compound	space group	system	theory	remark	result
B2 NiAl	-	substitutional ruthenium impurity at the nickel site, on 1 of 16 sublattice sites	LDA	doubtful: it includes the strain energy of another functional's geometry	substitution energy 0.1 eV
ScAgSnS3(010)	#63	20.5 Å slab	GAM	-	ionisation energy 5.0 eV
Pt3Si(100)	#62	13.8 Å slab	HSE	-	electronic DOS in a window of about ±0.2 eV centered on the Fermi energy 0.263 states/eV per atom
CrAlSe3	#11	atomically thin sheet, 2-layer slab	rVV10	-	highest spin magnetic moment among all atomic sites 2.938 Bohr magnetons